First-principles data

1. cubic double perovskite Ba2YBiO6, (110) surface plane: r2SCAN+rVV10 specific surface energy 1.4 J/m²
2. monoclinic intermetallic La5Au2 [C2/c], (20-1) surface plane: r2SCAN specific surface energy 0.9 J/m²
3. hexagonal intermetallic Y7Ag3 [P63mc], (21-31) surface plane: r2SCAN specific surface energy 1.0 J/m²
4. orthorhombic intermetallic Hf3Ni5 [Cmcm], (111) surface plane, without spin polarization: r2SCAN specific surface energy 2.1 J/m²
5. B2 MgAu [Pm-3m], (110) surface plane: r2SCAN specific surface energy 0.9 J/m²
6. YAlC [Cmcm], (101) surface: vdW-DF3-opt2 specific surface energy 1.1 J/m²
7. Mo2NiP [P21/m], (012) surface, no spin: r2SCAN specific surface energy 1.8 J/m²
8. monoclinic AgAuGa2Te2Se2 [C2], (110) surface plane: r2SCAN+rVV10 specific surface energy 0.3 J/m²
9. monoclinic vanadium oxide V6O13 [C2], (001) surface plane: r2SCAN specific surface energy 0.3 J/m²
10. Hf2ReB2 [P4/mbm], (111) surface: r2SCAN specific surface energy 3.4 J/m²
11. triclinic hafnium iridium oxide Hf7IrO16 [P1], (001) surface plane: r2SCAN (remark: may be polar) specific surface energy 1.4 J/m²
12. Zr9C4O2 [C2/m], (20-3) surface: r2SCAN specific surface energy 1.6 J/m²
13. Cu3Mo2O9 [P-1], (10-1) surface: r2SCAN specific surface energy 0.6 J/m²
14. orthorhombic intermetallic UPt [Cmcm], (111) surface plane: r2SCAN specific surface energy 1.2 J/m²
15. monoclinic potassium silver hafnium telluride KAgHfTe3 [P21/m], (001) surface plane: r2SCAN+rVV10 specific surface energy 0.4 J/m²
16. monoclinic lead oxide Pb2O3 [P21/c], (10-2) surface plane: r2SCAN specific surface energy 0.5 J/m²
17. trigonal cesium molybdenum chloride CsMo3Cl7 [P-31c], (2-1-12) surface plane: r2SCAN+U+rVV10 specific surface energy 0.2 J/m²
18. triclinic barium palladium tungsten oxide Ba7PdW8O32 [P1], (010) surface plane: r2SCAN specific surface energy 0.4 J/m²
19. monoclinic tantalum selenide TaSe3 [P21/m], (10-1) surface plane: r2SCAN+rVV10 specific surface energy 0.2 J/m²
20. rhombohedral rubidium mercury phosphide Rb4HgP2 [R-3m], (10-17) surface plane: r2SCAN specific surface energy 0.2 J/m²
21. Ag6AuSn [Pmm2], (001) surface: r2SCAN+rVV10 specific surface energy 1.1 J/m²
22. monoclinic tantalum aluminum germanide Ta18AlGe11 [C2], (42-1) surface plane: r2SCAN specific surface energy 1.8 J/m²
23. triclinic Ag4Ta7SbF48 [P1], (102) surface plane: r2SCAN+D4 specific surface energy 0.2 J/m²
24. monoclinic tantalum niobium carbide Ta5NbC6 [C2/m], (10-1) surface plane: r2SCAN specific surface energy 1.7 J/m²
25. cubic tantalum nickel carbide Ta4Ni2C [Fd-3m], (331) surface plane, without spin polarization: r2SCAN specific surface energy 3.2 J/m²
26. trigonal intermetallic LiNiBi2 [P-3m1], (0001) surface plane, without spin polarization: r2SCAN specific surface energy 0.5 J/m²
27. Sb3Te2 [P-3m1], (10-11) surface: r2SCAN (remark: perhaps lowered by a distortion) specific surface energy 0.3 J/m²
28. monoclinic niobium selenide NbSe3 [P21/m], (10-3) surface plane: r2SCAN+rVV10 (remark: perhaps lowered by a distortion) specific surface energy 0.3 J/m²
29. CuAu-I ordered InGaAs2, (001) surface plane: r2SCAN+rVV10 specific surface energy 0.9 J/m²
30. tetragonal europium vanadium oxide Eu2VO4 [I4/mmm], (001) surface plane: r2SCAN specific surface energy 1.0 J/m²
31. orthorhombic SiSe [Pmna], (010) surface plane: r2SCAN+rVV10 specific surface energy 0.1 J/m²
32. PbBi11F36 [C2], (001) surface: r2SCAN specific surface energy 0.4 J/m²